r2SCAN+rVV10 run on polar o-phase (Pca21) Hf₀.₅Zr₀.₅O₂ (111) film with 5 layers of metal ions and vacuum on both sides, polar axis c, Hf and Zr in alternate planes, in-plane lattice relaxed, with areas as cut, bare (remark: not checked against measurements; includes the effect of the field from its faces' net charge) finished: energy gained by relaxing the in-plane lattice = 9.8 meV per cation